hybrid DFT (HSE06) gives Rb4AuI2Cl (Imma, no. 74) a computed electronic band gap of 3.9 eV.
DFT (r2SCAN) predicts that Ga2AlAs3 (C222) has a longitudinal wave velocity of the polycrystalline aggregate of 5.353 km/s, a speed of sound (shear waves, polycrystal) of 3.139 km/s and an elastic Debye temperature θD of 365.3 K.
DFT (PBEsol) gives NiAl4 (I4/m, no. 87) (+2.4% biaxial strain in the (001) plane) a density of states within about 0.2 eV of the Fermi energy of 0.423 states/eV per atom, a strain energy of 7.943 meV atom⁻¹ and an average in-plane stress (σxx + σyy)/2 (tensile > 0) of 3.443 GPa.
DFT (PBEsol) predicts that Ce2Pt4ZnPb3 (P-4m2, no. 115) has a density of states within about 0.2 eV of the Fermi energy of 2.459 states/eV per atom, a spin polarisation of the electronic states near the Fermi level of 66.62 % and a highest spin magnetic moment among all atomic sites of 0.572 μ_B.